Calculated properties

Crystal	System	Method	Remark	Electric quadrupole coupling constant C_Q of the ²H nucleus [MHz]	Quadrupole asymmetry parameter η
a-InGaO (In:Ga = 2:1)	H atom (of a hydroxyl; nearest O at 0.977 and 1.98 Å; its O has Ga at 2.02 Å (which has 5 O), In at 2.14 Å (4 O), In at 2.48 Å (6 O)) at interstitial H (charge -1; as a hydroxyl; nearest metals Ga at 2.5 Å, In at 2.5 Å, In at 2.9 Å, In at 2.9 Å and Ga at 2.9 Å)	r²SCAN	such values missed their lab check, which had only other elements; a learned potential made the glass; metals trap two of the electrons, and in HSE06 such forms are almost never as stable as charge +1; includes a lasting rearrangement of the glass	0.257	0.04
a-InGaO (In:Ga = 1:1)	H atom (of a hydroxyl; nearest O at 0.996 and 1.60 Å; its O has Ga at 1.87 Å (which has 4 O), In at 2.16 Å (5 O)) at interstitial H (charge +1; as a hydroxyl; nearest metals Ga at 2.3 Å, Ga at 2.5 Å, In at 2.7 Å, In at 2.8 Å and Ga at 3.3 Å)	r²SCAN	such values missed their lab check, which had only other elements; a learned potential made the glass; includes a lasting rearrangement of the glass	0.199	0.10
amorphous InGaZnO4 of low density (5.24 g/cm³)	H atom (neighbours Zn at 1.62 Å (which has 2 O), Zn at 1.69 Å (3 O); nearest O at 2.60 and 2.69 Å) at an O vacancy with one H 2.4 Å away (charge -1; as H on metal; the missing O was bonded to 1 Ga and 2 Zn; the metals nearest to the vacant site are Zn at 1.5 Å, Ga at 1.6 Å, Zn at 1.6 Å, Zn at 3.5 Å and Ga at 3.6 Å)	HSE06 on r2SCAN geometries	such values missed their lab check, which had only other elements; a learned potential made the glass; metals trap two of the electrons, and in HSE06 such forms are almost never as stable as charge +1	0.082	0.19
amorphous In-Ga-Zn oxide (In:Ga:Zn = 1:3:6)	H atom (neighbours Zn at 1.68 Å (which has 3 O), Ga at 1.90 Å (4 O), Zn at 2.22 Å (4 O); nearest O at 2.42 and 2.46 Å) at an O vacancy with one H 4.0 Å away (charge -1; as H on metal; the missing O was bonded to 2 Ga and 2 Zn; the metals nearest to the vacant site are Ga at 1.3 Å, Zn at 1.8 Å, Zn at 2.0 Å, Zn at 3.1 Å and Ga at 3.6 Å)	LAK on r2SCAN geometries	such values missed their lab check, which had only other elements; a learned potential made the glass; metals trap two of the electrons, and in HSE06 such forms are almost never as stable as charge +1; includes a lasting rearrangement of the glass	0.043	0.30
amorphous In-Zn oxide (In:Zn = 5:1)	H atom (neighbours In at 1.78 Å (which has 4 O), In at 2.29 Å (5 O); nearest O at 2.65 and 2.81 Å) at an O vacancy holding two H (charge +2; as one H on metal and a hydroxyl; the missing O was bonded to 3 In; nearest metals In at 2.0 Å, In at 2.3 Å, In at 2.7 Å, Zn at 2.8 Å and In at 3.5 Å)	HSE06 on r2SCAN geometries	such values missed their lab check, which had only other elements; a learned potential made the glass	0.056	0.23
a-InGaO (In:Ga = 1:2)	H atom (neighbours Ga at 1.51 Å (which has 3 O); nearest O at 2.10 and 2.59 Å) at an O vacancy with one H 3.4 Å away (charge +1; as H on metal; the missing O was bonded to 1 In and 3 Ga; the metals nearest to the vacant site are Ga at 1.8 Å, Ga at 2.0 Å, Ga at 2.2 Å, In at 2.7 Å and Ga at 3.3 Å)	HSE06 on r2SCAN geometries	such values missed their lab check, which had only other elements; a learned potential made the glass	0.090	0.05
a-InGaZnO (In:Ga:Zn = 1:3:2)	H atom (neighbours Ga at 1.58 Å (which has 4 O), Zn at 2.08 Å (4 O); nearest O at 2.70 and 2.70 Å) at an O vacancy with one H 3.6 Å away (charge -1; as H on metal; the missing O was bonded to 1 Ga and 3 Zn; the metals nearest to the vacant site are Zn at 1.2 Å, Ga at 1.6 Å, Zn at 2.4 Å, Ga at 3.0 Å and Ga at 3.5 Å)	r²SCAN	such values missed their lab check, which had only other elements; a learned potential made the glass; metals trap two of the electrons, and in HSE06 such forms are almost never as stable as charge +1	0.077	0.09
a-GaZnO (Ga:Zn = 1:5)	H atom (neighbours Ga at 1.58 Å (which has 3 O), Zn at 2.10 Å (2 O); nearest O at 2.77 and 2.77 Å) at an O vacancy holding two H (charge 0; as two H on metals; the missing O was bonded to 1 Ga and 3 Zn; nearest metals Zn at 1.6 Å, Ga at 2.0 Å, Zn at 2.2 Å, Zn at 2.3 Å and Ga at 3.3 Å)	r²SCAN	such values missed their lab check, which had only other elements; a learned potential made the glass	0.067	0.23
amorphous In-Ga-Zn oxide (In:Ga:Zn = 1:1:2)	H atom (of a hydroxyl; nearest O at 1.020 and 1.52 Å; its O has Zn at 1.96 Å (which has 4 O), Zn at 2.00 Å (5 O), In at 2.29 Å (6 O)) at interstitial H (charge +1; as a hydroxyl; nearest metals Zn at 2.4 Å, Zn at 2.4 Å, Zn at 2.5 Å, In at 2.7 Å and Zn at 2.8 Å)	LAK on r2SCAN geometries	such values missed their lab check, which had only other elements; a learned potential made the glass; includes a lasting rearrangement of the glass	0.143	0.06
a-InGaZnO (In:Ga:Zn = 1:4:1)	H atom (of a hydroxyl; nearest O at 0.969 and 2.36 Å; its O has Ga at 2.02 Å (which has 5 O), In at 2.17 Å (6 O), Zn at 2.23 Å (4 O)) at interstitial H (charge -1; as a hydroxyl; nearest metals Ga at 2.5 Å, Zn at 2.7 Å, In at 2.7 Å, Ga at 3.0 Å and In at 3.0 Å)	r²SCAN	such values missed their lab check, which had only other elements; a learned potential made the glass; it may ionize in a larger cell; metals trap two of the electrons, and in HSE06 such forms are almost never as stable as charge +1; includes a lasting rearrangement of the glass	0.289	0.01
amorphous In-Zn oxide (In:Zn = 1:5)	H atom (neighbours Zn at 1.76 Å (which has 3 O), Zn at 1.78 Å (3 O), Zn at 1.97 Å (3 O); nearest O at 2.75 and 2.84 Å) at an O vacancy holding one H (charge +1; as H on metal; the missing O was bonded to 4 Zn; nearest metals Zn at 1.9 Å, Zn at 2.0 Å, Zn at 2.0 Å, Zn at 2.6 Å and In at 3.0 Å)	HSE06 on r2SCAN geometries	such values missed their lab check, which had only other elements; a learned potential made the glass	0.038	0.55
a-GaZnO (Ga:Zn = 5:1)	H atom (neighbours Ga at 1.66 Å (which has 3 O), Ga at 1.77 Å (3 O); nearest O at 2.55 and 2.65 Å) at an O vacancy holding one H (charge +1; as H on metal; the missing O was bonded to 3 Ga and 1 Zn; nearest metals Ga at 1.7 Å, Ga at 2.1 Å, Ga at 2.3 Å, Zn at 2.8 Å and Ga at 3.5 Å)	r²SCAN	such values missed their lab check, which had only other elements; a learned potential made the glass	0.070	0.32
a-InGaZnO (In:Ga:Zn = 10:1:1)	H atom (neighbours In at 1.78 Å (which has 5 O); nearest O at 2.63 and 2.71 Å) at an O vacancy holding one H (charge -1; as H on metal; the missing O was bonded to 4 In; nearest metals In at 1.7 Å, In at 1.9 Å, In at 2.6 Å, In at 2.6 Å and In at 4.0 Å)	HSE06 on r2SCAN geometries	such values missed their lab check, which had only other elements; a learned potential made the glass; it may ionize in a larger cell; metals trap two of the electrons, and in HSE06 such forms are almost never as stable as charge +1	0.051	0.09
a-InGaZnO (In:Ga:Zn = 3:1:1)	H atom (neighbours Zn at 1.61 Å (which has 3 O), In at 2.03 Å (3 O); nearest O at 2.44 and 2.50 Å) at an O vacancy with one H 2.7 Å away (charge -1; as H on metal; the missing O was bonded to 2 In and 1 Ga; the metals nearest to the vacant site are In at 1.5 Å, Ga at 1.7 Å, In at 2.9 Å, Zn at 3.2 Å and In at 3.3 Å)	LAK on r2SCAN geometries	such values missed their lab check, which had only other elements; a learned potential made the glass; metals trap two of the electrons, and in HSE06 such forms are almost never as stable as charge +1; includes a lasting rearrangement of the glass	0.056	0.36
a-InZnO (In:Zn = 2:1)	H atom (neighbours In at 1.98 Å (which has 5 O), In at 2.08 Å (4 O); nearest O at 2.63 and 2.67 Å) at an O vacancy holding two H (charge +2; as one H on metal and a hydroxyl; the missing O was bonded to 3 In and 1 Zn; nearest metals In at 2.1 Å, In at 2.1 Å, In at 2.6 Å, Zn at 2.9 Å and In at 3.2 Å)	HSE06 on r2SCAN geometries	such values missed their lab check, which had only other elements; a learned potential made the glass	0.030	0.58
non-crystalline In2O3	H atom (of a hydroxyl; nearest O at 0.980 and 1.86 Å; its O has In at 2.22 Å (which has 5 O), In at 2.30 Å (6 O), In at 2.38 Å (6 O)) at interstitial H (charge +1; as a hydroxyl; nearest metals In at 2.4 Å, In at 2.6 Å, In at 2.7 Å, In at 2.9 Å and In at 3.0 Å)	LAK on r2SCAN geometries	such values missed their lab check, which had only other elements; a learned potential made the glass	0.250	0.01